Calculations on hexagonal MgV₂N₃ (space group P6₃/mmc) with r2SCAN yield an ω_p,min over all directions of 2.63 eV, a plasma frequency maximized over polarization directions of 3.03 eV, a ħω_p,a of 3.03 eV, a plasma energy along the b direction of 3.03 eV, an ω_p,c of 2.63 eV and an rms electron velocity at the Fermi level of 2.39 10⁵ m/s.
With r2SCAN, we obtain for anti-ThCr2Si2-type La₂BiO₂ an ω_p,min over all directions of 0.17 eV, a plasma frequency maximized over polarization directions of 5.07 eV, a ħω_p,a of 5.07 eV, a plasma energy along the b direction of 5.07 eV, an ω_p,c of 0.17 eV and an rms electron velocity at the Fermi level of 10.05 10⁵ m/s.
With r2SCAN, we obtain for Heusler LiPd₂Ga (space group Fm3̄m) an ω_p,min over all directions of 6.98 eV, a plasma frequency maximized over polarization directions of 6.98 eV, an rms electron velocity at the Fermi level of 7.64 10⁵ m/s, a resistivity × mean free path (ρλ) of 8.5 10⁻¹⁶ Ω m², a ρλ figure of merit along the optimum axis of 8.5 10⁻¹⁶ Ω m² and a ρ × λ (worst-case axis) of 8.5 10⁻¹⁶ Ω m².
With r2SCAN, we obtain for tetragonal Sr₇Bi₂F₁₀ (space group I4/mmm) an ω_p,min over all directions of 0.04 eV, a plasma frequency maximized over polarization directions of 4.18 eV, a ħω_p,a of 4.18 eV, a plasma energy along the b direction of 4.18 eV, an ω_p,c of 0.04 eV and an rms electron velocity at the Fermi level of 10.97 10⁵ m/s.
With r2SCAN, we obtain for monoclinic Ni₂In₃SnO₈ (space group C2/m) an ω_p,min over all directions of 2.34 eV, a plasma frequency maximized over polarization directions of 2.61 eV, a ħω_p,a of 2.53 eV, a plasma energy along the b direction of 2.61 eV, an ω_p,c of 2.39 eV and an rms electron velocity at the Fermi level of 4.35 10⁵ m/s.
Calculations on tetragonal Ti₉Ge₇ (space group I4̄2m) with r2SCAN yield an ω_p,min over all directions of 1.47 eV, a plasma frequency maximized over polarization directions of 2.77 eV, a ħω_p,a of 1.47 eV, a plasma energy along the b direction of 1.47 eV, an ω_p,c of 2.77 eV and an rms electron velocity at the Fermi level of 2.65 10⁵ m/s.
With r2SCAN, we obtain for La5Ir3 (space group I-4) an ω_p,min over all directions of 0.80 eV, a plasma frequency maximized over polarization directions of 0.97 eV, a ħω_p,a of 0.97 eV, a plasma energy along the b direction of 0.97 eV, an ω_p,c of 0.80 eV and a Fermi speed of 1.20 10⁵ m/s.
Calculations on tetragonal La₅Rh₃ (space group I4̄) with r2SCAN yield an ω_p,min over all directions of 0.75 eV, a plasma frequency maximized over polarization directions of 0.93 eV, a ħω_p,a of 0.93 eV, a plasma energy along the b direction of 0.93 eV, an ω_p,c of 0.75 eV and a Fermi speed of 1.08 10⁵ m/s.
With PBEsol, we obtain for orthorhombic HfZr₂Pd (space group Cmcm) an ω_p,min over all directions of 2.36 eV, a plasma frequency maximized over polarization directions of 2.70 eV, an rms electron velocity at the Fermi level of 2.27 10⁵ m/s, a resistivity × mean free path (ρλ) of 19.1 10⁻¹⁶ Ω m², a ρλ figure of merit along the optimum axis of 17.1 10⁻¹⁶ Ω m² and a ρ × λ (worst-case axis) of 21.7 10⁻¹⁶ Ω m².
Calculations on hexagonal Sm₁₂Ni₂₇Sb₂₀ (space group P6̄) with r²SCAN+rVV10 yield an ω_p,min over all directions of 1.11 eV, a maximum plasma energy ħω_p of 3.12 eV, a ħω_p,a of 1.11 eV, a plasma energy along the b direction of 1.11 eV, an ω_p,c of 3.12 eV and an rms electron velocity at the Fermi level of 2.30 10⁵ m/s.
Calculations on Ta8MoGa2Sn (space group Cccm) with r2SCAN yield an ω_p,min over all directions of 2.63 eV, a plasma frequency maximized over polarization directions of 3.15 eV, a ħω_p,a of 2.97 eV, a plasma energy along the b direction of 2.63 eV, an ω_p,c of 3.15 eV and an rms electron velocity at the Fermi level of 2.17 10⁵ m/s.
With r2SCAN, we obtain for tetragonal VRu₂Rh₈Ir (space group P4/mmm) an ω_p,min over all directions of 4.77 eV, a plasma frequency maximized over polarization directions of 6.56 eV, a ħω_p,a of 6.56 eV, a plasma energy along the b direction of 6.56 eV, an ω_p,c of 4.77 eV and an rms electron velocity at the Fermi level of 4.62 10⁵ m/s.
With PBEsol, we obtain for orthorhombic HoScHg (space group Pnma) an ω_p,min over all directions of 1.36 eV, a plasma frequency maximized over polarization directions of 1.48 eV, an rms electron velocity at the Fermi level of 2.15 10⁵ m/s, a resistivity × mean free path (ρλ) of 56.7 10⁻¹⁶ Ω m², a ρλ figure of merit along the optimum axis of 53.9 10⁻¹⁶ Ω m² and a ρ × λ (worst-case axis) of 59.3 10⁻¹⁶ Ω m².